DFT results

We ran DFT-HSE06 on silver telluride (Ag₂Te₃) in Fdd2, no. 43 (remark: doubtful: it includes the strain energy of another functional's geometry) and found that its heat of formation is -0.04 eV per atom.